First-principles data

hexagonal Bi2Ge3O9 (P63/m, no. 176), Ni_Ge defect, substitution level 1/6 by GW (G0W0 from r²SCAN) (remark: doubtful) -> calculated widest band gap in the vicinity of the Fermi level 1.521 eV, calculated HOMO-LUMO energy gap ΔEHL 1.521 eV